| crystal | space group | system | theory | remark | result |
|---|---|---|---|---|---|
| free pair of neutral helium and gallium atoms | - | lowest-lying state found, measured from the free-atom dissociation limit | scalar-relativistic Hartree-Fock | not checked against measurements | interatomic potential at 0.3 Å 521.9 eV; interatomic potential at 0.35 Å 355.6 eV; interatomic potential at 0.4 Å 253.3 eV; interatomic potential at 0.45 Å 187.3 eV; interatomic potential at 0.5 Å 142.4 eV; interatomic potential at 0.6 Å 86.40 eV |
| amorphous InGaZnO$_{4}$ with an O vacancy, quenched at a rate of 270 K/ps | - | - | HISS + transition-state theory with r2SCAN prefactors | a learned potential made the glass; not checked against measurements | σ(E$_{a}$) of the defect diffusivity across samples, q = +2, T = 100–400 °C 0.40 eV |
| B-O scission intermediate (B$_{2}$O$_{3}$ model cluster: B(OH)$_{2}$-OB(OH)$_{2}$, etching species: HF$_{2}$⁻, solvent: water) | - | 3 further explicit waters, etchant at 1 mol/L, associative path; at this point: adduct | B3LYP-D4/C-PCM | - | internuclear distance of the scissile B–O bond to the leaving group 1.464 Å; d(B–F) of the new bond 1.478 Å; angle between the newly bound group and the leaving group at the reaction center 108 deg |
| ScRh$_{6}$P$_{4}$ | P$\bar{6}$, hexagonal | r2SCAN-relaxed structure | PBEsol + Boltzmann transport with a constant mean free path | the same calculation in r2SCAN missed its lab check; so anisotropic that a polycrystal's value can lie far from the mean | Hall carrier concentration n$_{H}$ at 295 K (from the magnitude of the mean R$_{H}$) 1.41 ×10²² cm⁻³; carrier Hall mobility normalised to a mean free path of 1 nm at 295 K 1.37 cm²/Vs |